* hydroxylated monoclinic HfO2(-111), with 2.3 terminal OH, 2.3 bridging OH and 2.3 H2O per nm², surface Hf atom (bonded to 6 O, and to F of the adsorbate; 1.8 Å below the adsorbate-free surface's top heavy atom; one of 2 alike) beside reacted XeF2 (split into Xe (with no bond to the surface) and 2 × F (on Hf)), coverage 0.76 per nm²: HSE06 ΔSCF on r²SCAN+rVV10 geometries (remark: its lab check passed, but had no case like this; its calibration, in a metal, may not carry over; other products may be lower; less sure for a transition metal in a compound) Hf 4f7/2 binding energy (referenced to the vacuum level of the adsorbate-free surface, calibrated to one measured line) 21.02 eV
* hydroxylated α-cristobalite SiO2(101) (single silanols, 4.9 OH/nm²), band of the O-C stretch of CH3 bonded to O (the 3rd highest in wavenumber of 3 such; one mode per cell) at the reacting site after the step O-H* + Hf(OMe)4 → O-Hf(OMe)3* + MeOH, computational cell 1.6 nm² in area: r²SCAN+rVV10 (remark: such values missed their lab check in r2SCAN+rVV10; the product may have lower forms) harmonic wavenumber 1062 cm^-1, harmonic frequency with H replaced by D 1046 cm^-1